Simulation summary

Within GGA-PBE, TlGeBrI2 (No. 8) is found to have a lowest ω_opt(Γ) (< 0 if imaginary) of 12.55 1/cm.

In2GaPAs2 (No. 44) was studied in PET-OMat-S (machine-learned potential), where its lowest ω_opt(Γ) (< 0 if imaginary) equals 52.44 1/cm.

ZrNbCSi (No. 160) was studied in MACE-MPA-0 (machine-learned potential), where its lowest ω_opt(Γ) (< 0 if imaginary) equals 126.1 1/cm.

Within PET-OMat-S+D3(BJ) (machine-learned potential), CdZnO2 (No. 156) is found to have a lowest ω_opt(Γ) (< 0 if imaginary) of 66.99 1/cm.

Within PET-OMat-S (machine-learned potential), TiHfCo2Si2 (P21/m) is found to have a lowest ω_opt(Γ) (< 0 if imaginary) of 108.8 1/cm.

Within Stillinger-Weber (force field), Cd3Zn3Se2Te4 (No. 156) is found to have a lowest ω_opt(Γ) (< 0 if imaginary) of 26.46 1/cm.

Within GGA-PBEsol, Ga2AlAsSb2 (No. 156) (under biaxial strain of +0.5% in the (0001) plane) is found to have a lowest ω_opt(Γ) (< 0 if imaginary) of 40.87 1/cm.

stannite-type Cu2CdSiTe4 was studied in SevenNet-0+D3(BJ) (machine-learned potential), where its lowest ω_opt(Γ) (< 0 if imaginary) equals 28.48 1/cm.

Within LDA, KNbSe3 (No. 160) is found to have a lowest ω_opt(Γ) (< 0 if imaginary) of 13.56 1/cm.

NaLiBa2As2 (No. 189) was studied in PET-OMat-S (machine-learned potential), where its lowest ω_opt(Γ) (< 0 if imaginary) equals 54.04 1/cm.

Within PET-OMAD-S (machine-learned potential), NbTiWSi6 (No. 3) is found to have a lowest ω_opt(Γ) (< 0 if imaginary) of 139.8 1/cm.

Within PET-OMat-S (machine-learned potential), Sr2AgAuAs2 (No. 187) is found to have a lowest ω_opt(Γ) (< 0 if imaginary) of 52.22 1/cm.

Within PET-MAD-S 1.6 (machine-learned potential), fluorite-type CoSi2 (Fm-3m) is found to have a lowest ω_opt(Γ) (< 0 if imaginary) of 301.7 1/cm.

Within PBE+D3(BJ), InGa3Se2S2 (No. 156) (+3% [1-100] uniaxial strain) is found to have a lowest ω_opt(Γ) (< 0 if imaginary) of 18.50 1/cm.

BaAl2ZrO6 (No. 123) was studied in SevenNet-l3i5 (machine-learned potential), where its lowest ω_opt(Γ) (< 0 if imaginary) equals -218.9 1/cm.

HgZn4S5 (No. 160) was studied in GGA-PBEsol, where its lowest ω_opt(Γ) (< 0 if imaginary) equals 27.50 1/cm.

GeSi2O6 (No. 5) ([010], [100] shear strain component = +4.5%) was studied in rigid-ion Morse (force field), where its lowest ω_opt(Γ) (< 0 if imaginary) equals 137.2 1/cm.

ThRu2Ge2 (No. 139) (+1.6% [110] uniaxial strain) was studied in r²SCAN, where its lowest ω_opt(Γ) (< 0 if imaginary) equals 87.34 1/cm.

Within LDA, SiGe (P-3m1) is found to have a lowest ω_opt(Γ) (< 0 if imaginary) of 64.05 1/cm.

Within MACE-MPA-0 (machine-learned potential), NaCrSe2 (R-3m) is found to have a lowest ω_opt(Γ) (< 0 if imaginary) of 116.2 1/cm.

rock-salt ytterbium monoselenide (under biaxial strain of +3% in the (001) plane) was studied in GGA-PBEsol, where its lowest ω_opt(Γ) (< 0 if imaginary) equals 108.7 1/cm, its relative permittivity εr (electronic contribution, averaged over directions) equals 5.967, its n∞ (orientational average) equals 2.443 and its optical birefringence (extraordinary minus ordinary) equals 0.020.

TaVO4 (P-421m) was studied in PET-OMat-S (machine-learned potential), where its lowest ω_opt(Γ) (< 0 if imaginary) equals 124.0 1/cm.

Within GGA-PBEsol, Zn2GaAl3O8 (No. 166) is found to have a lowest ω_opt(Γ) (< 0 if imaginary) of 177.3 1/cm, a relative permittivity εr (electronic contribution, averaged over directions) of 3.631, a n∞ (orientational average) of 1.905 and an optical birefringence (extraordinary minus ordinary) of 0.030.

Li2Pt7Pd7 (No. 8) was studied in PET-OMat-S (machine-learned potential), where its lowest ω_opt(Γ) (< 0 if imaginary) equals 52.12 1/cm.

CoTe (cobalt(II) telluride) (No. 194) was studied in GGA-PBEsol, where its lowest ω_opt(Γ) (< 0 if imaginary) equals 107.9 1/cm.

Ba2LaNbO6 (C2/m) was studied in SevenNet-0+D3(BJ) (machine-learned potential), where its lowest ω_opt(Γ) (< 0 if imaginary) equals 60.74 1/cm.

PdAu7 (No. 225) was studied in GGA-PBE, where its lowest ω_opt(Γ) (< 0 if imaginary) equals 55.44 1/cm.

γ-TiCu (P4/nmm) was studied in EAM (force field), where its lowest ω_opt(Γ) (< 0 if imaginary) equals 166.8 1/cm.

Within GGA-PBE, Sn3STe2 (P-3m1) is found to have a lowest ω_opt(Γ) (< 0 if imaginary) of -52.57 1/cm.

Within PET-MAD-S 1.6 (machine-learned potential), Ta2NbWAl12 (No. 47) is found to have a lowest ω_opt(Γ) (< 0 if imaginary) of 103.1 1/cm.

Within rev-vdW-DF2, LiInO2 (P4/mmm) is found to have a lowest ω_opt(Γ) (< 0 if imaginary) of -400.7 1/cm.

ZrGe3Si2N8 (No. 5) was studied in PET-MAD-S 1.6 (machine-learned potential), where its lowest ω_opt(Γ) (< 0 if imaginary) equals 125.7 1/cm.